DFT results

crystal; space group; theory; result; observed
C15H14F2O3S; P-1; r²SCAN+rVV10; "n(C 2p) per atom summed over filled states 2.8; occupied C 2p band centre relative to the VBM -4.51 eV; n(H 1s) per atom summed over filled states 0.7; occupied H 1s band centre relative to the VBM -5.19 eV; n(O 2p) per atom summed over filled states 4.7; occupied O 2p band centre relative to the VBM -3.83 eV"; -
Hf4Bi2AsP; P-3m1; r2SCAN meta-GGA; "C11 169 GPa; C12 79.4 GPa; C13 91.2 GPa; C33 192 GPa; C44 103 GPa; C14 -4.5 GPa"; -
Na3Sr3Sb2P; P-62m; r²SCAN+rVV10; "mean net atomic charge of Na from Bader analysis 0.77 e; mean net atomic charge of Sr from Bader analysis 1.38 e; mean net atomic charge of Sb from Bader analysis -2.12 e; mean net atomic charge of P from Bader analysis -2.20 e"; -
Ba4SbP2; I-42d; r²SCAN+rVV10; "n(P 3p) per atom summed over filled states 4.8; P 3p-band center vs. EF (occupied states) -0.74 eV"; -
MgZrPt2Sb2; I-42d; r2SCAN meta-GGA; "Vzz at the Mg nucleus 0.048 ×10²¹ V/m²; asymmetry parameter of the electric field gradient at Mg 0.00; unsigned quadrupole coupling constant (QCC) of Mg 0.231 MHz; highest nuclear quadrupole resonance frequency of magnesium 0.069 MHz; Vzz at the Zr nucleus -0.14 ×10²¹ V/m²; asymmetry parameter of the electric field gradient at Zr 0.00"; -
SrY3Rh8; R3m; r2SCAN meta-GGA; "Vzz at the Sr nucleus -0.21 ×10²¹ V/m²; asymmetry parameter of the electric field gradient at Sr 0.00; unsigned quadrupole coupling constant (QCC) of Sr 1.51 MHz; highest nuclear quadrupole resonance frequency of strontium 0.252 MHz"; -
LiCeCuP2; P3m1; HSE06 hybrid DFT; "computed Eg (direct) 1.46 eV; computed band gap with SOC 1.08 eV"; -
Nb4FeSi3; I4/mcm; r2SCAN meta-GGA; "Nb 4d projected DOS at the Fermi level (states/eV per Nb atom) 0.47; Fe 3d projected DOS at the Fermi level (states/eV per Fe atom) 0.53; Si 3p projected DOS at the Fermi level (states/eV per Si atom) 0.085"; -
MoFe3Ir12; P4/mmm; r2SCAN meta-GGA; ΔHf -0.2 eV per atom; -
LaPt2GaGe; P4/nmm; r2SCAN meta-GGA; "real part of the dielectric function at 633 nm -1.9; imaginary part of the dielectric function at 633 nm 12"; -
RbRhNp2S4; Cmcm; r2SCAN meta-GGA; "n(Rb 4p) per atom summed over filled states 6.0; Rb 4p-band center vs. EF (occupied states) -11.38 eV; n(Rh 4d) per atom summed over filled states 8.2; Rh 4d-band center vs. EF (occupied states) -2.29 eV; n(Np 6d) per atom summed over filled states 2.2; n(Np 5f) per atom summed over filled states 4.1"; -
CsCl-type MnHg; -; r2SCAN meta-GGA; largest spin magnetic moment in an atom-centered sphere 4.25 μB; ordered moment 3.9 μB (for Mn, neutron diffraction)
ScPt5B; P4/mmm; r2SCAN meta-GGA; "NN Pt–B separation 2.35 Å; NN Sc–Pt separation 2.72 Å"; -
Ca3LuTi4O12; Pm; r²SCAN+U; "NN Ti–O separation 1.95 Å; NN Lu–O separation 2.22 Å; NN Ca–O separation 2.31 Å"; -
LiY3Si2O8F2; C2/c; HSE06 hybrid DFT; computed E_gap 7.2 eV; -
MgAg14Ge; Amm2; r2SCAN meta-GGA; "Vzz at the Mg nucleus -0.30 ×10²¹ V/m²; asymmetry parameter of the electric field gradient at Mg 0.47; unsigned quadrupole coupling constant (QCC) of Mg 1.46 MHz; highest nuclear quadrupole resonance frequency of magnesium 0.420 MHz; Vzz at the Ge nucleus -5.05 ×10²¹ V/m²; asymmetry parameter of the electric field gradient at Ge 0.20"; -
Sc4MgAg; P4/mmm; r2SCAN meta-GGA; magnetization M 0.5 μB per atom; -
U2V2O11; P21/c; r²SCAN+SOC; "spin-splitting energy ΔE (VB) 0.00 meV; VB spin-splitting coefficient α 0.00 eV Å; SOC-induced conduction-band spin splitting 0.00 meV; spin-splitting strength α in the conduction band 0.00 eV Å"; -
LiCo(SO4)F; P-1; r²SCAN+U; "n(F 2p) per atom summed over filled states 5.8; occupied F 2p band centre relative to the VBM -3.93 eV"; -
ordered Rb0.75Li0.25Si; Pnma; HSE06 hybrid DFT; "computed Eg (direct) 1.96 eV; computed band gap with SOC 1.96 eV"; -
KThO(AsO4); C2/c; r2SCAN meta-GGA; ΔHf -2.6 eV per atom; -
YCu9Si2; I41/amd; r2SCAN meta-GGA; "NN Cu–Si separation 2.39 Å; NN Y–Cu separation 3.09 Å"; -
ordered LiBr0.8Cl0.2; P3m1; r2SCAN meta-GGA; VB1–VB2 splitting 0.00 eV; -
RbBiTe2; R-3m; r²SCAN shifted to the HSE06 gap+SOC; "long-wavelength index of refraction 3.58; clamped-ion dielectric permittivity ε(∞) 12.8; real refractive index (589 nm) 3.89; zero-frequency electronic birefringence Δn(0) 0.674; optical birefringence at 589 nm 0.133; direct absorption edge (α = 1 μm⁻¹) 1.05 eV"; -